Computed values

Formula & Space group & Case & Functional & Remark & Result \\
\hline
monoclinic zirconium(IV) oxide & P21/c & oxygen–zirconium divacancy (VO–VZr), charge -3, spin 1/2, on the O site with 3 Zr at a mean 2.09 Å, about C1 symmetry, nucleus: Zr with 6 O at 2.05 to 2.27 Å, 3.43 Å from the atom with the most spin & PBEsol on HSE06 geometries & - & net spin on the atom (in its Voronoi cell) 0.280 electrons \\
cubic yttrium sesquioxide & Ia-3 & vacant O site (VO), charge -1, spin 1/2, about C1 symmetry, nucleus: Y with 5 O at 2.23 to 2.33 Å, 3.55 Å from the atom with the most spin & DFT-HSE06 & - & net spin on the atom (in its Voronoi cell) -0.026 electrons; net s spin on the atom (in its PAW sphere) -0.003 electrons; net p spin on the atom (in its PAW sphere) -0.009 electrons; net d spin on the atom (in its PAW sphere) -0.007 electrons \\
zinc-blende Si0.5Ge0.5 & F-43m & C at an interstitial site (C_i), an ordered alloy, charge -1, spin 1/2, about Cs symmetry, nucleus: Ge with 1 C at 1.88 Å and 2 Si at 2.32 Å, with the most spin & DD-PBE0 on HSE06 geometries & - & net spin on the atom (in its Voronoi cell) 0.376 electrons \\
3C-carborundum & F-43m & pair made of N substituting for C and a vacant C site (NC–VC), 3C polytype, charge 0, spin 1/2, about Cs symmetry, nucleus: Si with 2 C at 2.01 to 2.02 Å and 3 Si at 2.37 to 2.64 Å, 2.63 Å from the atom with the most spin & DFT-HSE06 & - & net spin on the atom (in its Voronoi cell) 0.105 electrons; net s spin on the atom (in its PAW sphere) -0.010 electrons; net p spin on the atom (in its PAW sphere) 0.001 electrons; net d spin on the atom (in its PAW sphere) 0.029 electrons \\
gallium monoarsenide & - & pair made of a vacant Ga site and H at an interstitial site (Va_Ga–H_i), charge -1, spin 1/2, about Cs symmetry, nucleus: Ga with 4 As at 2.43 to 2.48 Å, 2.43 Å from the atom with the most spin, mean of 2 alike & PBEsol on HSE06 geometries & probably depends on the cell's size & net spin on the atom (in its Voronoi cell) 0.008 electrons \\
rutile tin(IV) oxide & - & N substituting for O (NO), charge +3, spin 1, about C1 symmetry, nucleus: Sn with 6 O at 1.98 to 2.31 Å, 2.99 Å from the atom with the most spin & PBEsol on HSE06 geometries & this charge is never the stable one & net spin on the atom (in its Voronoi cell) 0.016 electrons \\
diamond cubic Si & Fd-3m & interstitial Tc, charge 0, spin 1/2, about D2d symmetry, nucleus: Si with 4 Si at 2.33 to 2.39 Å and 1 Tc at 2.45 Å, 2.45 Å from the atom with the most spin, mean of 4 alike & DD-PBE0 on HSE06 geometries & sensitive to the k-mesh & net spin on the atom (in its Voronoi cell) 0.070 electrons \\
rutile TiO2 & P42/mnm & Fe on Ti's site, charge 0, spin 2, about D2h symmetry, nucleus: Fe with 6 O at 1.87 to 2.06 Å, part of the defect and with the most spin & DD-PBE0 on HSE06 geometries & - & net spin on the atom (in its Voronoi cell) 3.406 electrons \\
monoclinic hafnium(IV) oxide & P21/c & C at an interstitial site (C_i), charge +1, spin 1/2, about C1 symmetry, nucleus: Hf with 7 O at 2.04 to 2.32 Å, 3.35 Å from the atom with the most spin & PBEsol on HSE06 geometries & - & net spin on the atom (in its Voronoi cell) 0.012 electrons \\
aluminium nitride & - & pair made of O substituting for N and a vacant N site (ON–VN), charge -1, spin 1/2, about Cs symmetry, nucleus: Al with 4 N at 1.88 to 1.91 Å, 3.44 Å from the atom with the most spin, mean of 2 alike & DD-PBE0 on HSE06 geometries & - & net spin on the atom (in its Voronoi cell) 0.006 electrons \\
α-quartz silicon(IV) oxide & - & Fe at an interstitial site (Fe_i), charge +1, spin 3/2, about C2 symmetry, nucleus: Fe with 4 O at 2.11 Å, part of the defect and with the most spin & DFT-HSE06 & - & net spin on the atom (in its Voronoi cell) 2.912 electrons; net s spin on the atom (in its PAW sphere) -0.004 electrons; net p spin on the atom (in its PAW sphere) 0.018 electrons; net d spin on the atom (in its PAW sphere) 2.849 electrons \\
Si2N2O & Cmc21 & vacancy of N, charge -2, spin 1/2, about C1 symmetry, nucleus: Si with 1 O at 1.64 Å and 3 N at 1.68 to 1.75 Å, 3.24 Å from the atom with the most spin & r²SCAN on HSE06 geometries & - & net spin on the atom (in its Voronoi cell) 0.018 electrons \\